DFT results

According to PBEsol + Boltzmann transport with a constant relaxation time, Sc3Ni4Ge4 (space group Immm) (r2SCAN structure, axes a < b < c) (remark: the same calculation in r2SCAN missed its lab check on Hall coefficients for a constant mean free path) has an ordinary RH at 295 K (H ∥ a, low-field limit, negative if electron-like) of 3.29 ×10⁻¹⁰ m³/C, a low-field ordinary Hall constant at 295 K for a field applied along the b direction (positive if hole-like) of 2.10 ×10⁻¹⁰ m³/C, an initial slope dρ_H/dB of the ordinary Hall resistivity at 295 K for B ∥ c (negative if electron-like) of 0.100 ×10⁻¹⁰ m³/C and an ordinary Hall effect (OHE) coefficient averaged over orientations at 295 K (weak field, negative for electrons) of 1.83 ×10⁻¹⁰ m³/C.

According to r2SCAN + Boltzmann transport with a constant relaxation time, tetragonal LaCoSi3 (space group I4mm) (r2SCAN-relaxed structure) (remark: this method missed its lab check on Hall coefficients for a constant mean free path) has an ordinary RH at 295 K (H ∥ a, low-field limit, negative if electron-like) of 0.804 ×10⁻¹⁰ m³/C, an initial slope dρ_H/dB of the ordinary Hall resistivity at 295 K for B ∥ c (negative if electron-like) of 0.723 ×10⁻¹⁰ m³/C and an ordinary Hall effect (OHE) coefficient averaged over orientations at 295 K (weak field, negative for electrons) of 0.777 ×10⁻¹⁰ m³/C.

According to HSE06 + Boltzmann transport with a constant relaxation time, NbIr3 (space group Pm-3m) (r2SCAN structure) (remark: the same calculation in r2SCAN missed its lab check on Hall coefficients for a constant mean free path) has an ordinary Hall coefficient R0 in the weak-field limit at 295 K (negative for electron-like carriers) of 3.76 ×10⁻¹⁰ m³/C.

According to LAK + Boltzmann transport with a constant relaxation time, Sr3Ir4Sn4 (space group I-43m) (r2SCAN structure) (remark: the same calculation in r2SCAN missed its lab check on Hall coefficients for a constant mean free path; the mean Hall coefficient's sign depends on the scattering that is assumed) has an ordinary Hall coefficient R0 in the weak-field limit at 295 K (negative for electron-like carriers) of -14.3 ×10⁻¹⁰ m³/C.

At the LAK + Boltzmann transport with a constant relaxation time level, Zr3Al4C6 (space group R-3m) (r2SCAN structure) (remark: the same calculation in r2SCAN missed its lab check on Hall coefficients for a constant mean free path; a component's sign depends on the scattering that is assumed; may not be converged; so anisotropic that a polycrystal's value can lie far from the mean) shows an ordinary RH at 295 K (H ∥ a, low-field limit, negative if electron-like) of 2.83 ×10⁻¹⁰ m³/C, an initial slope dρ_H/dB of the ordinary Hall resistivity at 295 K for B ∥ c (negative if electron-like) of -3.64 ×10⁻¹⁰ m³/C and an ordinary Hall effect (OHE) coefficient averaged over orientations at 295 K (weak field, negative for electrons) of 0.675 ×10⁻¹⁰ m³/C.

According to RPBE + Boltzmann transport with electron-phonon scattering, BaHg (space group Pm-3m) (remark: the same calculation in r2SCAN missed its lab check on Hall coefficients for a constant mean free path) has an ordinary Hall coefficient R0 in the weak-field limit at 295 K (negative for electron-like carriers) of 1.42 ×10⁻¹⁰ m³/C and a phonon-limited μH(295 K) of 5.5 cm²/(V s).

According to r2SCAN with spin–orbit coupling + Boltzmann transport with a constant relaxation time, D022 Al3Ta (space group I4/mmm) (r2SCAN structure) (remark: the same calculation in r2SCAN missed its lab check on Hall coefficients for a constant mean free path; the mean Hall coefficient's sign depends on the scattering that is assumed) has an ordinary RH at 295 K (H ∥ a, low-field limit, negative if electron-like) of -71.1 ×10⁻¹⁰ m³/C, an initial slope dρ_H/dB of the ordinary Hall resistivity at 295 K for B ∥ c (negative if electron-like) of 75.3 ×10⁻¹⁰ m³/C and an ordinary Hall effect (OHE) coefficient averaged over orientations at 295 K (weak field, negative for electrons) of -22.3 ×10⁻¹⁰ m³/C.

At the r2SCAN + Boltzmann transport with a constant relaxation time level, cubic Hg3Tl (space group Pm-3m) (r2SCAN-relaxed structure) (remark: this method missed its lab check on Hall coefficients for a constant mean free path) shows an ordinary Hall coefficient R0 in the weak-field limit at 295 K (negative for electron-like carriers) of -4.46 ×10⁻¹⁰ m³/C.

According to LAK + Boltzmann transport with a constant mean free path, tetragonal AuPb3 (space group I-42m) (r2SCAN-relaxed structure) (remark: the same calculation in r2SCAN missed its lab check; a component's sign depends on the scattering that is assumed) has an ordinary RH at 295 K (H ∥ a, low-field limit, negative if electron-like) of 0.969 ×10⁻¹⁰ m³/C, an initial slope dρ_H/dB of the ordinary Hall resistivity at 295 K for B ∥ c (negative if electron-like) of -0.749 ×10⁻¹⁰ m³/C and an ordinary Hall effect (OHE) coefficient averaged over orientations at 295 K (weak field, negative for electrons) of 0.396 ×10⁻¹⁰ m³/C.

At the LAK + Boltzmann transport with a constant mean free path level, monoclinic BaPt2Ga2 (space group P21/c) (r²SCAN geometry, b < c < a setting) (remark: the same calculation in r2SCAN missed its lab check; a component's sign depends on the scattering that is assumed; so anisotropic that a polycrystal's value can lie far from the mean) shows an ordinary Hall effect (OHE) coefficient averaged over orientations at 295 K (weak field, negative for electrons) of 5.73 ×10⁻¹⁰ m³/C.

At the PBEsol + Boltzmann transport with a constant relaxation time level, LaNiSi2 (space group Cmcm) (r2SCAN structure, axes c < a < b) (remark: the same calculation in r2SCAN missed its lab check on Hall coefficients for a constant mean free path; so anisotropic that a polycrystal's value can lie far from the mean) shows an ordinary RH at 295 K (H ∥ a, low-field limit, negative if electron-like) of 2.98 ×10⁻¹⁰ m³/C, a low-field ordinary Hall constant at 295 K for a field applied along the b direction (positive if hole-like) of 0.056 ×10⁻¹⁰ m³/C, an initial slope dρ_H/dB of the ordinary Hall resistivity at 295 K for B ∥ c (negative if electron-like) of 3.31 ×10⁻¹⁰ m³/C and an ordinary Hall effect (OHE) coefficient averaged over orientations at 295 K (weak field, negative for electrons) of 2.12 ×10⁻¹⁰ m³/C.

According to LAK + Boltzmann transport with a constant mean free path, tetragonal In5Bi3 (space group I4/mcm) (r2SCAN-relaxed structure) (remark: the same calculation in r2SCAN missed its lab check; without dispersion, so weakly bound layers or chains may lie too far apart; a component's sign depends on the scattering that is assumed; may not be converged) has an ordinary RH at 295 K (H ∥ a, low-field limit, negative if electron-like) of -4.58 ×10⁻¹⁰ m³/C, an initial slope dρ_H/dB of the ordinary Hall resistivity at 295 K for B ∥ c (negative if electron-like) of -0.766 ×10⁻¹⁰ m³/C and an ordinary Hall effect (OHE) coefficient averaged over orientations at 295 K (weak field, negative for electrons) of -3.31 ×10⁻¹⁰ m³/C.

According to HSE06 + Boltzmann transport with a constant mean free path, Cu3Au-type VIr3 (r2SCAN-relaxed structure) (remark: the same calculation in r2SCAN missed its lab check) has an ordinary Hall coefficient R0 in the weak-field limit at 295 K (negative for electron-like carriers) of -0.391 ×10⁻¹⁰ m³/C.

At the LAK + Boltzmann transport with a constant relaxation time level, orthorhombic YPt2Si (space group Pnma) (r2SCAN-optimized geometry, lattice parameters a > b > c) (remark: the same calculation in r2SCAN missed its lab check on Hall coefficients for a constant mean free path) shows an ordinary RH at 295 K (H ∥ a, low-field limit, negative if electron-like) of -5.75 ×10⁻¹⁰ m³/C, a low-field ordinary Hall constant at 295 K for a field applied along the b direction (positive if hole-like) of -4.52 ×10⁻¹⁰ m³/C, an initial slope dρ_H/dB of the ordinary Hall resistivity at 295 K for B ∥ c (negative if electron-like) of -4.74 ×10⁻¹⁰ m³/C and an ordinary Hall effect (OHE) coefficient averaged over orientations at 295 K (weak field, negative for electrons) of -5.00 ×10⁻¹⁰ m³/C.

At the r2SCAN + Boltzmann transport with a constant relaxation time level, LaAuSb2 (space group P4/nmm) (r2SCAN structure) (remark: this method missed its lab check on Hall coefficients for a constant mean free path; without dispersion, so weakly bound layers or chains may lie too far apart; the mean Hall coefficient's sign depends on the scattering that is assumed; so anisotropic that a polycrystal's value can lie far from the mean) shows an ordinary RH at 295 K (H ∥ a, low-field limit, negative if electron-like) of -12.4 ×10⁻¹⁰ m³/C, an initial slope dρ_H/dB of the ordinary Hall resistivity at 295 K for B ∥ c (negative if electron-like) of 0.922 ×10⁻¹⁰ m³/C and an ordinary Hall effect (OHE) coefficient averaged over orientations at 295 K (weak field, negative for electrons) of -7.99 ×10⁻¹⁰ m³/C.

At the r2SCAN + Boltzmann transport with a constant mean free path level, CsCl-type YAl (r2SCAN-relaxed structure) (remark: this method missed its lab check) shows an ordinary Hall coefficient R0 in the weak-field limit at 295 K (negative for electron-like carriers) of -4.34 ×10⁻¹⁰ m³/C.

At the r2SCAN + Boltzmann transport with a constant mean free path level, orthorhombic Lu7Te (space group Cmcm) (r²SCAN geometry, a < b < c setting) (remark: this method missed its lab check; a lower, magnetic state may exist; so anisotropic that a polycrystal's value can lie far from the mean) shows an ordinary RH at 295 K (H ∥ a, low-field limit, negative if electron-like) of -20.6 ×10⁻¹⁰ m³/C, a low-field ordinary Hall constant at 295 K for a field applied along the b direction (positive if hole-like) of -1.94 ×10⁻¹⁰ m³/C, an initial slope dρ_H/dB of the ordinary Hall resistivity at 295 K for B ∥ c (negative if electron-like) of -4.04 ×10⁻¹⁰ m³/C and an ordinary Hall effect (OHE) coefficient averaged over orientations at 295 K (weak field, negative for electrons) of -8.87 ×10⁻¹⁰ m³/C.

At the PBEsol + Boltzmann transport with a constant mean free path level, tetragonal MgRuSn4 (space group I4/mcm) (r2SCAN-relaxed structure) (remark: the same calculation in r2SCAN missed its lab check; the mean Hall coefficient's sign depends on the scattering that is assumed; so anisotropic that a polycrystal's value can lie far from the mean) shows an ordinary RH at 295 K (H ∥ a, low-field limit, negative if electron-like) of -15.7 ×10⁻¹⁰ m³/C, an initial slope dρ_H/dB of the ordinary Hall resistivity at 295 K for B ∥ c (negative if electron-like) of -25.4 ×10⁻¹⁰ m³/C and an ordinary Hall effect (OHE) coefficient averaged over orientations at 295 K (weak field, negative for electrons) of -18.9 ×10⁻¹⁰ m³/C.

At the HSE06 + Boltzmann transport with a constant mean free path level, hexagonal Y5Ge3 (space group P63/mcm) (r2SCAN-relaxed structure) (remark: the same calculation in r2SCAN missed its lab check) shows an ordinary RH at 295 K (H ∥ a, low-field limit, negative if electron-like) of -12.8 ×10⁻¹⁰ m³/C, an initial slope dρ_H/dB of the ordinary Hall resistivity at 295 K for B ∥ c (negative if electron-like) of -19.4 ×10⁻¹⁰ m³/C and an ordinary Hall effect (OHE) coefficient averaged over orientations at 295 K (weak field, negative for electrons) of -15.0 ×10⁻¹⁰ m³/C.

According to PBEsol + Boltzmann transport with a constant relaxation time, LuPdGa2 (space group Cmcm) (r2SCAN structure, axes a < c < b) (remark: the same calculation in r2SCAN missed its lab check on Hall coefficients for a constant mean free path) has an ordinary RH at 295 K (H ∥ a, low-field limit, negative if electron-like) of 2.31 ×10⁻¹⁰ m³/C, a low-field ordinary Hall constant at 295 K for a field applied along the b direction (positive if hole-like) of 5.90 ×10⁻¹⁰ m³/C, an initial slope dρ_H/dB of the ordinary Hall resistivity at 295 K for B ∥ c (negative if electron-like) of 4.04 ×10⁻¹⁰ m³/C and an ordinary Hall effect (OHE) coefficient averaged over orientations at 295 K (weak field, negative for electrons) of 4.08 ×10⁻¹⁰ m³/C.

At the r2SCAN with spin–orbit coupling + Boltzmann transport with a constant mean free path level, L12 PdCu3 (space group Pm-3m) (r2SCAN-relaxed structure) (remark: the same calculation in r2SCAN missed its lab check) shows an ordinary Hall coefficient R0 in the weak-field limit at 295 K (negative for electron-like carriers) of -0.759 ×10⁻¹⁰ m³/C.

At the r2SCAN with spin–orbit coupling + Boltzmann transport with a constant mean free path level, hexagonal Li3Zn2Sn4 (space group P63/mmc) (r2SCAN-relaxed structure) (remark: the same calculation in r2SCAN missed its lab check) shows an ordinary RH at 295 K (H ∥ a, low-field limit, negative if electron-like) of 12.4 ×10⁻¹⁰ m³/C, an initial slope dρ_H/dB of the ordinary Hall resistivity at 295 K for B ∥ c (negative if electron-like) of 13.7 ×10⁻¹⁰ m³/C and an ordinary Hall effect (OHE) coefficient averaged over orientations at 295 K (weak field, negative for electrons) of 12.8 ×10⁻¹⁰ m³/C.

According to r2SCAN with spin–orbit coupling + Boltzmann transport with a constant mean free path, cubic PdP3 (space group Im-3) (r2SCAN-relaxed structure) (remark: the same calculation in r2SCAN missed its lab check) has an ordinary Hall coefficient R0 in the weak-field limit at 295 K (negative for electron-like carriers) of 4.31 ×10⁻¹⁰ m³/C.

According to PBEsol + Boltzmann transport with a constant relaxation time, CaPtIn2 (space group Cmcm) (r2SCAN structure, axes a < c < b) (remark: the same calculation in r2SCAN missed its lab check on Hall coefficients for a constant mean free path) has an ordinary RH at 295 K (H ∥ a, low-field limit, negative if electron-like) of -0.923 ×10⁻¹⁰ m³/C, a low-field ordinary Hall constant at 295 K for a field applied along the b direction (positive if hole-like) of 1.80 ×10⁻¹⁰ m³/C, an initial slope dρ_H/dB of the ordinary Hall resistivity at 295 K for B ∥ c (negative if electron-like) of -0.149 ×10⁻¹⁰ m³/C and an ordinary Hall effect (OHE) coefficient averaged over orientations at 295 K (weak field, negative for electrons) of 0.243 ×10⁻¹⁰ m³/C.

According to r2SCAN with spin–orbit coupling + Boltzmann transport with a constant mean free path, La7Pd3 (space group P63mc) (r2SCAN structure) (remark: the same calculation in r2SCAN missed its lab check) has an ordinary RH at 295 K (H ∥ a, low-field limit, negative if electron-like) of 3.66 ×10⁻¹⁰ m³/C, an initial slope dρ_H/dB of the ordinary Hall resistivity at 295 K for B ∥ c (negative if electron-like) of -14.0 ×10⁻¹⁰ m³/C and an ordinary Hall effect (OHE) coefficient averaged over orientations at 295 K (weak field, negative for electrons) of -2.23 ×10⁻¹⁰ m³/C.

According to HSE06 + Boltzmann transport with a constant relaxation time, tetragonal LiRh2Si2 (space group P4/mbm) (r2SCAN-relaxed structure) (remark: the same calculation in r2SCAN missed its lab check on Hall coefficients for a constant mean free path; the mean Hall coefficient's sign depends on the scattering that is assumed) has an ordinary RH at 295 K (H ∥ a, low-field limit, negative if electron-like) of 0.571 ×10⁻¹⁰ m³/C, an initial slope dρ_H/dB of the ordinary Hall resistivity at 295 K for B ∥ c (negative if electron-like) of -6.69 ×10⁻¹⁰ m³/C and an ordinary Hall effect (OHE) coefficient averaged over orientations at 295 K (weak field, negative for electrons) of -1.85 ×10⁻¹⁰ m³/C.

At the PBEsol + Boltzmann transport with a constant relaxation time level, orthorhombic CaPtGe (space group Pnma) (r²SCAN meta-GGA geometry, axes labelled c, a, b from longest to shortest) (remark: the same calculation in r2SCAN missed its lab check on Hall coefficients for a constant mean free path; a component's sign depends on the scattering that is assumed) shows an ordinary RH at 295 K (H ∥ a, low-field limit, negative if electron-like) of 5.60 ×10⁻¹⁰ m³/C, a low-field ordinary Hall constant at 295 K for a field applied along the b direction (positive if hole-like) of -1.35 ×10⁻¹⁰ m³/C, an initial slope dρ_H/dB of the ordinary Hall resistivity at 295 K for B ∥ c (negative if electron-like) of -0.122 ×10⁻¹⁰ m³/C and an ordinary Hall effect (OHE) coefficient averaged over orientations at 295 K (weak field, negative for electrons) of 1.37 ×10⁻¹⁰ m³/C.

At the r2SCAN + Boltzmann transport with a constant mean free path level, orthorhombic FeAl6 (space group Cmcm) (r²SCAN meta-GGA geometry, axes labelled c, a, b from longest to shortest) (remark: this method missed its lab check; a component's sign depends on the scattering that is assumed; the bands' parts of the mean Hall coefficient nearly cancel, so unequal scattering could change even its sign; so anisotropic that a polycrystal's value can lie far from the mean) shows an ordinary RH at 295 K (H ∥ a, low-field limit, negative if electron-like) of -0.634 ×10⁻¹⁰ m³/C, a low-field ordinary Hall constant at 295 K for a field applied along the b direction (positive if hole-like) of -6.19 ×10⁻¹⁰ m³/C, an initial slope dρ_H/dB of the ordinary Hall resistivity at 295 K for B ∥ c (negative if electron-like) of 11.7 ×10⁻¹⁰ m³/C and an ordinary Hall effect (OHE) coefficient averaged over orientations at 295 K (weak field, negative for electrons) of 1.61 ×10⁻¹⁰ m³/C.

At the PBEsol + Boltzmann transport with electron-phonon scattering level, cubic Ru2NbAl (space group Fm-3m) (remark: the same calculation in r2SCAN missed its lab check on Hall coefficients for a constant mean free path; it has a gap, or nearly one, in some functional, so may be no metal) shows an ordinary Hall coefficient R0 in the weak-field limit at 295 K (negative for electron-like carriers) of -14.1 ×10⁻¹⁰ m³/C and a phonon-limited μH(295 K) of 52 cm²/(V s).

At the LAK + Boltzmann transport with a constant relaxation time level, LaMgGa (space group P-62m) (r2SCAN structure) (remark: the same calculation in r2SCAN missed its lab check on Hall coefficients for a constant mean free path; so anisotropic that a polycrystal's value can lie far from the mean) shows an ordinary RH at 295 K (H ∥ a, low-field limit, negative if electron-like) of -119 ×10⁻¹⁰ m³/C, an initial slope dρ_H/dB of the ordinary Hall resistivity at 295 K for B ∥ c (negative if electron-like) of 201 ×10⁻¹⁰ m³/C and an ordinary Hall effect (OHE) coefficient averaged over orientations at 295 K (weak field, negative for electrons) of -12.7 ×10⁻¹⁰ m³/C.

According to HSE06 + Boltzmann transport with a constant relaxation time, hexagonal YRhIn (space group P-62m) (r2SCAN-relaxed structure) (remark: the same calculation in r2SCAN missed its lab check on Hall coefficients for a constant mean free path; so anisotropic that a polycrystal's value can lie far from the mean) has an ordinary RH at 295 K (H ∥ a, low-field limit, negative if electron-like) of -0.911 ×10⁻¹⁰ m³/C, an initial slope dρ_H/dB of the ordinary Hall resistivity at 295 K for B ∥ c (negative if electron-like) of -7.84 ×10⁻¹⁰ m³/C and an ordinary Hall effect (OHE) coefficient averaged over orientations at 295 K (weak field, negative for electrons) of -3.22 ×10⁻¹⁰ m³/C.

According to PBEsol + Boltzmann transport with a constant mean free path, hexagonal La3TiSb5 (space group P63/mcm) (r2SCAN-relaxed structure) (remark: the same calculation in r2SCAN missed its lab check; without dispersion, so weakly bound layers or chains may lie too far apart; the mean Hall coefficient's sign depends on the scattering that is assumed; so anisotropic that a polycrystal's value can lie far from the mean) has an ordinary RH at 295 K (H ∥ a, low-field limit, negative if electron-like) of 7.17 ×10⁻¹⁰ m³/C, an initial slope dρ_H/dB of the ordinary Hall resistivity at 295 K for B ∥ c (negative if electron-like) of -21.3 ×10⁻¹⁰ m³/C and an ordinary Hall effect (OHE) coefficient averaged over orientations at 295 K (weak field, negative for electrons) of -2.32 ×10⁻¹⁰ m³/C.